With r²SCAN molecular dynamics, we obtain for the recoil ejection of H from the surface of HCl-modified H:Si(100)-(2×1) (0.8 added HCl/nm², originally one H per dimer atom) (kick along the outward normal to the H atom, which has 1 H-Si bond to the surface and lies 0.49 Å below the highest atom, 1.18 nm² cell at 0 K, one trajectory after a recoil of 3.693 eV) a force pulling the H back (at 2.14 fs) of 2.92 eV/Å, a force pulling the H back (at 4.95 fs) of 2.38 eV/Å, a force pulling the H back (at 9.2 fs) of 0.79 eV/Å and a force pulling the H back (at 15.28 fs) of 0.32 eV/Å.
With r²SCAN molecular dynamics, we obtain for the recoil ejection of H from the surface of α-cristobalite SiO2(101) with 4.9 Si-CH3 per nm² (kick along the outward normal to the H atom, which has 1 H-C bond to the surface and is outermost, 1.63 nm² cell at 0 K, one trajectory after a recoil of 5.198 eV) a force pulling the H back (at 1.79 fs) of 4.19 eV/Å, a force pulling the H back (at 4.1 fs) of 3.80 eV/Å, a force pulling the H back (at 7.65 fs) of 1.49 eV/Å, a force pulling the H back (at 16.76 fs) of 0.20 eV/Å and a force pulling the H back (at 32.46 fs) of 0.00 eV/Å.